Task: estimate the DFT-LDA result for ordered TaTe0.25Se1.75 (space group P3m1).
Answer: computed band gap 0.00 eV

Task: estimate the HSE06 hybrid DFT result for alpha-caesium chloride (space group Pm-3m).
Answer: computed band gap 6.33 eV
In experiments on CsCl (Pm-3m), the band gap is 8.3 eV (CsCl type, mostly low-temperature values).

Q: What does B3LYP give for HfSnO4 (space group P-4m2)?
A: The computed band gap is 3.45 eV.

Task: estimate the DFT (PBE) result for SnWO5 (space group I4mm) (at 10 GPa).
Answer: computed band gap 2.02 eV